DFT results

- Mn1 Sb2 Sr1(101) surface [P4/nmm, no. 129], 8.1 Å film: PBEsol (remark: not the ground state) magnetic moment per atom 0.60 μB per atom
- Gd2 Ge1 Ni8 Si1 [Immm, no. 71]: r2SCAN magnetic moment per atom 1.18 μB per atom
- Co1 Ge2 Ru1 Y1(100) surface [I-4m2, no. 119], 4.0 Å film: PBEsol (remark: doubtful) magnetic moment per atom 0.16 μB per atom
- Fe4 Pd2 Pt3(001) surface [C2/m, no. 12], 23.0 Å film: r²SCAN+rVV10 magnetic moment per atom 1.65 μB per atom
- D019 TiCo3 [P63/mmc], (0001) surface, 8.2 Å film: BEEF-vdW (remark: doubtful) magnetic moment per atom 0.72 μB per atom
- Co3 Ni1 Pd1(010) surface [Cmcm, no. 63], 11.2 Å film: MS-B86bl magnetic moment per atom 1.30 μB per atom
- Co1 Cu1 Ni2(110) surface [P4/mmm, no. 123], 5.2 Å film: PBEsol magnetic moment per atom 0.77 μB per atom
- Ni1 Si1 W1, (001) thin film, about 10 Å thick (on the ordered crystal's own axes), with Co for the outermost W: PBEsol magnetic moment per atom 0.13 μB per atom
- MgMnTe2 [P-4m2]: HSE06 (remark: not the ground state) magnetic moment per atom 1.25 μB per atom
- Al3 Co2 Zn1(101) surface [P4/mmm, no. 123], 10.9 Å film: r2SCAN magnetic moment per atom 0.24 μB per atom
- Al1 Fe1 Mn1 Nb1(110) surface [F-43m, no. 216], 4.2 Å film: r²SCAN+SOC magnetic moment per atom 0.83 μB per atom
- Ba1 La3, (11-20) thin film, about 11 Å thick, with Eu for the outermost Ba: HSE12s magnetic moment per atom 0.67 μB per atom
- Co1 Ga5 Rh4 [P4/mmm, no. 123]: HSE06 magnetic moment per atom 0.13 μB per atom
- Co2 Rh1(100) surface [P4/nmm, no. 129], 5.2 Å film: r2SCAN magnetic moment per atom 1.60 μB per atom
- Y8RuCu2, (110) film, about 10 Å thick (on the ordered crystal's own axes), with Lu for the outermost Y: r2SCAN magnetic moment per atom 0.14 μB per atom
- Y2FeNiGe4 [Amm2], (010) surface, 10.2 Å film: PBEsol (remark: doubtful) magnetic moment per atom 0.10 μB per atom
- Cr2 Ga2 S5 Se1 [Cm, no. 8]: rev-vdW-DF2 magnetic moment per atom 0.60 μB per atom
- Ni4 Zn1 [I4/m, no. 87]: PBEsol+SOC magnetic moment per atom 0.24 μB per atom
- Cu1 Ni1(10-10) surface [P6_3/mmc, no. 194], 6.4 Å film: PBEsol magnetic moment per atom 0.21 μB per atom
- scheelite-type UGeO4(001) surface, 8.2 Å film: PBEsol magnetic moment per atom 0.33 μB per atom
- Ag1 Cu1 Ni6 [P-1, no. 2]: r2SCAN magnetic moment per atom 0.48 μB per atom
- Co1 Ni2 Ru1(11-20) surface [P-6m2, no. 187], 3.8 Å film: r2SCAN magnetic moment per atom 1.27 μB per atom
- La2 Ni1 O6 Pt1 [P2_1/c, no. 14]: PBEsol magnetic moment per atom 0.20 μB per atom
- Co3 Ni1 Ru2(11-20) surface [P3m1, no. 156], 6.5 Å film: HSE06 (remark: doubtful: the cells may be in different spin or electronic states, so their differences needn't come from the stated change) magnetic moment per atom 1.29 μB per atom
- Al1 Cr1 In2 O6 [R3, no. 146]: HSE06 magnetic moment per atom 0.30 μB per atom
- Mn1 Ni3 Zn2 [P-3m1, no. 164]: HSE06 magnetic moment per atom 0.94 μB per atom
- Ni2 Pt1(001) surface [Cmcm, no. 63], 9.2 Å film: HSE06 (remark: doubtful: the cells may be in different spin or electronic states, so their differences needn't come from the stated change) magnetic moment per atom 0.81 μB per atom
- Mn1 Se1 [P6_3/mmc, no. 194]: HSE06 (remark: not the ground state) magnetic moment per atom 2.47 μB per atom
- B2 Fe1 Mn2(101) surface [P4/mbm, no. 127], 7.7 Å film: r2SCAN magnetic moment per atom 1.45 μB per atom
- Ag2 Al1 Ti1 [P4/mmm, no. 123]: r²SCAN+rVV10 magnetic moment per atom 0.30 μB per atom
- Fe2 Ga1 Ti1(110) surface [Fm-3m, no. 225], 4.1 Å film: r2SCAN magnetic moment per atom 0.66 μB per atom
- Na2US3 [C2/m]: r2SCAN magnetic moment per atom 0.33 μB per atom